We ran HSE06 on r²SCAN geometries on a Ga atom (with a share of the trapped electrons; neighbours O at 1.89, 1.96 and 1.96 Å; nearest metal Ga at 2.51 Å; 1.84 Å from the defect) at an O vacancy (charge 0; the missing O was bonded to 1 In and 2 Ga; nearest metals Ga at 1.6 Å, Ga at 1.8 Å, In at 2.3 Å, Zn at 2.9 Å and Zn at 3.0 Å) in amorphous InGaZnO4 (remark: such values missed their lab check; a learned potential made the glass) and found that its C_Q(⁷¹Ga) is -27.4 MHz and its EFG asymmetry parameter η is 0.46.